DFT results

At the DFT-r2SCAN level, Lu2Co2AlSi3 (Cm) shows a magnetic moment per atom of 0.00 μB per atom.
At the r2SCAN+rVV10 level, calcium superoxide (C2/m, monoclinic) (remark: the magnetic order is undecided) shows a magnetic moment per atom of 0.40 μB per atom.
According to r2SCAN+rVV10, CoIr2Se4 (Fd-3m) has a magnetic moment per atom of 0.00 μB per atom.
At the DFT-r2SCAN level, Sc2TcPt (Fm-3m, cubic) shows a magnetic moment per atom of 0.00 μB per atom.
According to r2SCAN+U+rVV10, AgFeOBr2 (P2_1/m, monoclinic) has a magnetic moment per atom of 0.00 μB per atom.
According to r2SCAN+rVV10, Cs2TiF6 (P-3m1) has a magnetic moment per atom of 0.00 μB per atom.
At the r2SCAN+U+rVV10 level, ZnMoCl4 (C2/c) shows a magnetic moment per atom of 0.00 μB per atom.
According to DFT-r2SCAN, NaPdSn2F11 (C2/m, monoclinic) has a magnetic moment per atom of 0.00 μB per atom.
At the DFT-PBE level, SrFe2P4 (I4/mmm) shows a magnetic moment per atom of 0.00 μB per atom.
At the r2SCAN+U level, 1:1 nickel phyllosilicate (P31m, trigonal) (remark: the magnetic order is undecided) shows a magnetic moment per atom of 0.33 μB per atom.
At the DFT-r2SCAN level, dinickel trioxide (R-3, rhombohedral) shows a magnetic moment per atom of 0.00 μB per atom.
At the r2SCAN+rVV10 level, CsNb4Cl11 (Pmma, orthorhombic) shows a magnetic moment per atom of 0.00 μB per atom.
At the DFT-r2SCAN level, Mg2MnH7 (P4_2, tetragonal) shows a magnetic moment per atom of 0.00 μB per atom.
According to DFT-PBE, K2CoH7 (Imm2) has a magnetic moment per atom of 0.00 μB per atom.
At the r2SCAN+rVV10 level, NaEu2InSe4 (Cmmm, orthorhombic) (remark: the magnetic order is undecided) shows a magnetic moment per atom of 1.72 μB per atom.
At the DFT-PBE level, LuRhSn (P-62m, hexagonal) shows a magnetic moment per atom of 0.00 μB per atom.
According to DFT-PBE, HoScS2 (R-3m, rhombohedral) (remark: 4f moments left out) has a magnetic moment per atom of 0.00 μB per atom.
At the DFT-PBE level, TiTa2Co3 (R-3m, rhombohedral) shows a magnetic moment per atom of 0.00 μB per atom.
At the DFT-r2SCAN level, RaPt2 (Fd-3m, cubic) shows a magnetic moment per atom of 0.00 μB per atom.
At the DFT-r2SCAN level, ThPb (P312, trigonal) shows a magnetic moment per atom of 0.00 μB per atom.
At the r2SCAN+rVV10 level, BiB3S4Cl (P-1, triclinic) shows a magnetic moment per atom of 0.00 μB per atom.
According to r2SCAN+rVV10, Ir3SbS4 (Cc, monoclinic) has a magnetic moment per atom of 0.00 μB per atom.
According to PBE+D3, P2NH3I4 (P1, triclinic) has a magnetic moment per atom of 0.00 μB per atom.
According to DFT-r2SCAN, Fe3Ge2B (P6/mmm, hexagonal) has a magnetic moment per atom of 0.00 μB per atom.
According to r2SCAN+rVV10, Zr2BBr2 (R-3m) has a magnetic moment per atom of 0.00 μB per atom.
At the r2SCAN+D4 level, Sc2(CN2)3 (C2/m) shows a magnetic moment per atom of 0.00 μB per atom.
At the r2SCAN+rVV10 level, Sr2PCl (R-3m, rhombohedral) shows a magnetic moment per atom of 0.00 μB per atom.
At the r2SCAN+U+rVV10 level, LiMnF4 (C2/c, monoclinic) shows a magnetic moment per atom of 0.00 μB per atom.
According to DFT-r2SCAN, BaAuH3 (P4/mbm, tetragonal) has a magnetic moment per atom of 0.00 μB per atom.
According to r2SCAN+rVV10, chalcopyrite BeSiAs2 has a magnetic moment per atom of 0.00 μB per atom.
According to DFT-r2SCAN, Na3Mn2S4 (C2, monoclinic) has a magnetic moment per atom of 0.00 μB per atom.
At the DFT-HSE06 level, K2NiF4-type Rb2MgF4 (I4/mmm) shows a magnetic moment per atom of 0.00 μB per atom.